Computed values

Within PBEsol+DMFT, a Ni-for-Cu substitution in tetragonal Hf4CuZn (space group P4/mmm) (1/4 substitution) is found to have a largest long-lived d-shell local moment in the paramagnetic state of 0.067 μ_B and a largest equal-time local magnetic moment of any d shell of 1.029 μ_B.
Within PBEsol+DMFT, the (10-10) face of hexagonal NbCrP (space group P-62m) (5.5 Å slab) is found to have a largest long-lived d-shell local moment in the paramagnetic state of 1.414 μ_B, a largest equal-time local magnetic moment of any d shell of 2.453 μ_B and a quasiparticle mass renormalisation of 1.843.
orthorhombic Co5PtAl2 (space group Amm2) was studied in PBEsol+DMFT, where its largest long-lived d-shell local moment in the paramagnetic state equals 0.633 μ_B, its largest equal-time local magnetic moment of any d shell equals 1.537 μ_B and its quasiparticle mass renormalisation equals 1.929.
The (010) surface of CuNi3Sn2Sb (space group Cm) (4.0 Å film) was studied in PBEsol+DMFT, where its largest long-lived d-shell local moment in the paramagnetic state equals 0.165 μ_B, its largest equal-time local magnetic moment of any d shell equals 0.988 μ_B and its quasiparticle mass renormalisation equals 1.432.